formula, space group, case, theory, remark, result
4H-SiC, -, "Cl-Be pair (ClC–BeSi), 4H polytype, charge +1, on the C site with 4 Si at 1.89 Å and the Si site with 4 C at 1.89 to 1.90 Å, atom: Be with 3 C at 1.80 to 1.81 Å and 1 Cl at 2.25 Å, part of the defect", r2SCAN ΔSCF, "such values missed their lab check, which had only other elements", Be 1s binding energy minus that of beryllium substituting for silicon in charge state -2 1.83 eV
wurtzite BeO, P6₃mc, "F at the O position (FO), charge -1, atom: Be with 3 O at 1.65 to 1.67 Å and 3 Be at 2.06 to 2.17 Å, 2.8 Å from the defect", HSE06 ΔSCF on r2SCAN geometries, "such values missed their lab check, which had only other elements", ΔE_B(Be 1s) relative to the perfect crystal -2.08 eV